Computed values

1. Cu13Al2SnS16 in I-42m: r2SCAN crystal density 4.35 g/cm^3, E$_{compound}$ − E$_{competing}$ phases 9 meV/atom, energy of cohesion 3.88 eV/atom, DOS(E$_{F}$) 0.74 per eV per atom
2. Pb2GeO6 in P321: r2SCAN crystal density 8.81 g/cm^3, E$_{compound}$ − E$_{competing}$ phases 12 meV/atom, energy of cohesion 4.20 eV/atom
3. tetragonal Ga$_{2}$CoMg in I4/mmm: r2SCAN crystal density 6.48 g/cm^3, E$_{compound}$ − E$_{competing}$ phases 231 meV/atom, energy of cohesion 3.02 eV/atom, DOS(E$_{F}$) 0.41 per eV per atom
4. orthorhombic V$_{6}$Si$_{5}$ in Ibam: r2SCAN crystal density 5.21 g/cm^3, E$_{compound}$ − E$_{competing}$ phases 6 meV/atom, energy of cohesion 5.24 eV/atom, DOS(E$_{F}$) 0.61 per eV per atom; vs experimental value: V6Si5 (Ti6Ge5 type, Immm): density 5.09 g/cm³
5. Ca3Mg6Ge2Si3 in P63/m: r2SCAN crystal density 2.70 g/cm^3, E$_{compound}$ − E$_{competing}$ phases 34 meV/atom, energy of cohesion 3.16 eV/atom
6. orthorhombic GeS in Cmc2$_{1}$: r2SCAN+D4 crystal density 3.29 g/cm^3, E$_{compound}$ − E$_{competing}$ phases 113 meV/atom; vs experimental value: GeS (amorphous): density 3.31 g/cm³ (freshly precipitated powder)
7. CaPd3O4 in Pm-3n: r2SCAN crystal density 7.35 g/cm^3, E$_{compound}$ − E$_{competing}$ phases -104 meV/atom, energy of cohesion 4.57 eV/atom
8. orthorhombic ScSbSe$_{3}$ in Pnma: r2SCAN+rVV10 crystal density 5.03 g/cm^3, energy of cohesion 4.14 eV/atom
9. cubic ZnFe$_{3}$ in Pm$\bar{3}$m: revTPSS crystal density 8.35 g/cm^3, DOS(E$_{F}$) 0.72 per eV per atom
10. cubic Ge$_{5}$S$_{6}$ in F$\bar{4}$3m: r2SCAN crystal density 3.09 g/cm^3, E$_{compound}$ − E$_{competing}$ phases 24 meV/atom, energy of cohesion 3.68 eV/atom
11. hexagonal Al$_{3}$ZnCuCa in P$\bar{6}$m2: r2SCAN crystal density 3.92 g/cm^3, E$_{compound}$ − E$_{competing}$ phases 43 meV/atom, energy of cohesion 3.33 eV/atom, DOS(E$_{F}$) 0.24 per eV per atom
12. monoclinic Sn$_{2}$InSbO$_{8}$ in C2/c: r2SCAN crystal density 6.99 g/cm^3, E$_{compound}$ − E$_{competing}$ phases 15 meV/atom, energy of cohesion 4.63 eV/atom